Crystal & Case & Functional & Remark & Adsorption energy before reaction (negative if bound) [eV] & Reaction energy (from the separated reactants to the product) [eV] \\
\hline
am-SiO2 with 4.1 F per nm² of surface & etch step (*O)2SiF2 + F(g) → (*O)SiF3 + *O• (F• breaking the Si-O back bond, from the Si side; once the site has reacted with 1 HF), initial bond lengths at one Si site: Si–F 1.56 and 1.57 Å, Si–O 1.60 and 1.60 Å, cell area 1.45 nm² & r²SCAN+rVV10 & not checked against measurements; one patch of a glass that a learned potential made; one site of one small amorphous model; the surface is metastable, as it has a lower form & -0.42 & -1.09 \\